Computed values

1. PbSe$_{2}$Sn (R-3m, rhombohedral): r2SCAN+rVV10, quasi-harmonic to first order r2SCAN thermal pressure coefficient at 300 K 4.22 MPa/K, r2SCAN Grüneisen parameter γ at 300 K 2.90, mean linear thermal expansion coefficient at 300 K from r2SCAN 26.2 ppm/K
2. rock-salt lead(II) selenide (Fm-3m, cubic): r2SCAN+rVV10, quasi-harmonic to first order r2SCAN thermal pressure coefficient at 300 K 3.28 MPa/K, r2SCAN Grüneisen parameter γ at 300 K 2.33, mean linear thermal expansion coefficient at 300 K from r2SCAN 20.4 ppm/K; vs observed: Grüneisen parameter = 1.65 (NaCl type), linear thermal expansion coefficient = 19.4 10⁻⁶/K (cubic, 300 K)
3. trigonal tellurium: r2SCAN+rVV10, quasi-harmonic to first order r2SCAN thermal pressure coefficient at 300 K 1.21 MPa/K, r2SCAN Grüneisen parameter γ at 300 K 1.02, mean linear thermal expansion coefficient at 300 K from r2SCAN 20.1 ppm/K, linear thermal expansion coefficient along the a axis at 300 K (r2SCAN) 30.8 ppm/K, coefficient of thermal expansion α$_{b}$ in the b direction at 300 K calculated with r2SCAN 30.8 ppm/K, c-axis CTE at 300 K (r2SCAN) -1.3 ppm/K; vs observed: Grüneisen parameter = 0.92 (298 K), linear thermal expansion coefficient = 16.75 10⁻⁶/K (hexagonal, 293 K), linear thermal expansion coefficient = 27.2 10⁻⁶/K (hexagonal, in the basal plane, 300 K), linear thermal expansion coefficient = -1.6 10⁻⁶/K (A8, along c)